DFT results

PBEsol (partly with r2SCAN force constants) + T-matrix and Boltzmann transport gives Sb-site B in GaSb (gallium antimonide) (charge -2, no free-carrier scattering, 1e20 defects/cm³) (remark: the same calculation in r2SCAN missed its lab check on dopants that give free carriers; the defect's scattering is probably a little low; the host's gap nearly or wholly closes in this functional) a lattice thermal conductivity at 200 K of 26.5 W/(m K), a lattice thermal conductivity at 400 K of 14.4 W/(m K) and a lattice thermal conductivity at 600 K of 9.50 W/(m K). DFT-r2SCAN predicts that an isolated 0.47 nm thick (100) slab of Mo (molybdenum) [Im-3m, cubic] (3 atomic layers) (remark: magnetic here, unlike the bulk, perhaps spuriously) has a relaxed interlayer spacing (layers 1 and 2 from the top) of 1.431 Å and a relaxed interlayer spacing (layers 2 and 3 from the top) of 1.431 Å. HSE06-D3(BJ)//r2SCAN+rVV10 with a CCSD(T) cluster correction gives the reaction AsH3(g) + Cl* → AsH2* + HCl(g) (exchange with a surface group; the two bonds swap partners) at a surface Si atom on Cl/Si(001)-(2×1) surface (2.36 nm² cell) (remark: not checked against measurements) an activation barrier (from the adsorbed state) of 1.30 eV, a transition-state energy (relative to the separated reactants) of 1.13 eV and a reverse barrier (from the adsorbed products) of 0.70 eV. optB88-vdW//rev-vdW-DF2 gives the surface reaction Al(CH₃)₃_ads → Al(CH₃)₂_ads + CH₃_ads on RuAl(100), Al termination (remark: the same calculation in rev-vdW-DF2 missed its lab check) an activation barrier from the adsorbed reactant of 0.91 eV and an energy of the transition state relative to the gas-phase reactant of -0.56 eV.